compound & space group & system & functional & work function φ [eV] & experiment \\
\hline
NdRu2P2 (001) surface & #139 & outermost layer Nd, subsurface P & r2SCAN & 2.84 & - \\
Mn3FeB4 (012) surface & #6 & outermost layer 2 B, subsurface 2 Mn & r2SCAN & 4.85 & - \\
ThAu2In (110) surface & #225 & outermost layer ThAu2In, subsurface ThAu2In & r2SCAN & 3.97 & - \\
antiperovskite Mn3IrN (111) surface & - & outermost layer Mn3Ir, subsurface N & r2SCAN & 4.52 & - \\
Cu2HgSnSeS3 (11-1) surface & #8 & outermost layer Hg, subsurface S & r2SCAN & 5.55 & - \\
MnPt2Cu & P4/mmm & (001) surface, ending in 2 Pt over MnCu & r2SCAN & 5.50 & - \\
Ba2Al7Si (100) surface & #115 & outermost layer BaAl3Si, subsurface BaAl4 & r2SCAN & 3.43 & - \\
Ti8C5 (0001) surface & #166 & outermost layer C, subsurface 4 Ti & r2SCAN & 4.86 & - \\
C49 titanium disilicide (001) surface & - & outermost layer a half-occupied layer of TiSi2, subsurface TiSi2 & r2SCAN & 4.59 & TiSi2 (Fddd): work function 4.1 eV \\
D019 Ni3Sn (10-11) surface & - & outermost layer 2 Ni, subsurface NiSn & r2SCAN & 4.39 & - \\
ScCuAu (001) surface & #107 & outermost layer Sc, subsurface Au & r2SCAN & 3.35 & - \\
ScZr2N3 & P-3m1 & (10-11) surface, ending in half a plane of Sc over N & r2SCAN & 2.59 & - \\